| Crystal | Symmetry | Case | Functional | Remark | Result | experiment |
|---|---|---|---|---|---|---|
| Mg2MnI6 | - | sheet | r2SCAN+rVV10 | - | largest spin moment on one atom 4.645 μB | - |
| Mn2Fe2Co | Fmmm | (010) surface, 7.9 Å film | SOGGA | - | calculated band gap 0.0 eV | - |
| iridium telluride (IrTe5) | C2/m, no. 12 | - | GGA-PBEsol | - | lowest optical phonon at the zone centre (negative if imaginary) 51.01 cm⁻¹ | - |
| HgZn4Te5 | Imm2 | (010) surface, 10.9 Å film | r²SCAN | - | electron affinity 3.7 eV | - |
| Sc-Ir-Pd compound Sc5Ir4Pd | P4/mmm, no. 123 | - | r2SCAN-L | doubtful | density of states within about 0.2 eV of the Fermi level 0.283 states/eV per atom | - |
| Ru-Ir-Ni-Al compound RuIr2NiAl4 | P4mm, no. 99 | iridium-site platinum (14-fold site), 1/8 substitution | r2SCAN+SOC | - | substitution energy 0.3 eV | - |
| YSc4InN6 | Pm | neutral N vacancy (next to 2 In, 3 Sc and 1 Y), 24-atom cell, from the pure elements | HSE | doubtful: it includes the strain energy of another functional's geometry | formation energy 2.8 eV | - |
| Mn-Fe-Co compound MnFe3Co | Imm2, no. 44 | (010) surface, 5.2 Å slab | r²SCAN | - | density of states within about 0.2 eV of the Fermi level 0.830 states/eV per atom; spin polarisation near the Fermi level -65.26 % | - |
| aluminum nitride (AlN) | F-43m, no. 216 | aluminum-site antimony, 1/27 substitution | GGA-PBEsol | doubtful | net spin moment of the cell 0.444 μB; largest spin moment on one atom 0.061 μB | - |
| Mo3PtSe3STe4 | Cm | - | GGA-PBEsol | - | formation energy -0.4 eV/atom | - |
| Ga2BAs2Sb | Imm2 | (100) surface, 7.8 Å film | HSE | - | ionization energy 5.4 eV | - |
| ilmenite-type MgSiO3 | - | silicon-site iron, 7.14% Fe doping | HSE | doubtful: the result may owe much to the strain of another method's geometry | calculated widest gap near the Fermi level 3.440 eV; calculated gap between filled and empty levels 3.440 eV | undoped MgSiO3 (enstatite, Pbca): band gap = 8.8 eV (300 K, normal-incidence specular reflectance) |
| yttrium zirconium nitride (YZr4N4) | I4/m, no. 87 | (001) surface, 9.1 Å slab | HSE | - | work function 2.3 eV | - |
| TlAg2AsS4 (010) surface | I222, no. 23 | 6.8 Å slab | HISS | doubtful: it includes the strain energy of another functional's geometry | surface energy 0.2 J/m2 | - |
| LuTeH (11-20) surface | P-6m2, no. 187 | 9.6 Å slab | GGA-PBEsol | - | ionization energy 4.7 eV | - |
| Zr3Fe2CoGa3 | P-6 | - | GGA-PBEsol | - | formation energy -0.5 eV/atom | - |